1. InSb2Se in R3m, sheet, 2 layers: HSEsol computed energy band gap 0.00 eV
2. BaO6RhTe in P312, #149, (11-20)-oriented surface, t_film = 7.8 Å: DFT-PBEsol surface energy σ 1.05 J/m^2
3. Ag3Ca4Rh in R-3m, #166: DFT-r2SCAN lattice constant a 5.113 Å, unit-cell parameter c 24.97 Å
4. AlAu4 in I4/m, #87, (110)-oriented surface, t_film = 10.2 Å: SCAN+rVV10 (remark: doubtful) DOS near EF (about ±0.2 eV) 0.241 states/eV per atom